Calculations on a 2D sheet of monoclinic PdV₂Te₆ (C2/m) (1 layer) with r²SCAN+D3(BJ) yield an energy of formation of -0.27 eV per atom.
Calculations on Au at the Mo position in scheelite-type barium molybdate(VI) (1 in 4) with rMS-RPBEl yield a calculated widest gap near the Fermi level of 1.844 eV and a calculated gap between filled and empty levels of 0.305 eV. In experiments on undoped BaMoO4 (scheelite, I41/a), the optical gap is 4.3 eV (powder, solid-state synthesis at 900 C, crystallite size 154 nm, UV-Vis absorption).
With SevenNet-l3i5 (machine-learned potential), we obtain for orthorhombic LaFe₂PN (Cmcm) a shear modulus (Hill average) of 61.10 GPa, a Young's modulus (Hill average) of 158.5 GPa, a Poisson's ratio (Hill average) of 0.297, a longitudinal speed of sound in a polycrystal of 5.453 km/s, a transverse speed of sound in a polycrystal of 2.928 km/s and an elastic Debye temperature of 406.1 K.
With hybrid DFT (HSE06), we obtain for orthorhombic SrZn (001) (Pnma) (9.3 Å film) a work function of 2.66 eV.
Calculations on a neutral missing As atom (site 3 of 3) in orthorhombic ordered AlP₀.₂₅As₀.₇₅ (Pmn2₁) (32-atom cell) with DFT (LDA) (remark: doubtful) yield a net spin moment of the cell of 0.000 μB and a largest spin moment on one atom of 0.000 μB.
Calculations on a neutral missing Sn atom in tetragonal Sn₄S₅ (I4/m) (36-atom cell) with hybrid DFT (HSE06) yield a density of states within about 0.4 eV of the Fermi level of 0.269 states/eV per atom.
Calculations on hexagonal CrMo₂CN₂ (112̄0) (P6̄m2) (5.6 Å film) with BLYP yield a work function of 4.00 eV.
With DFT (r2SCAN), we obtain for monoclinic La₂PdIn₂ (C2/m) a volume of 29.0 Å³ per atom.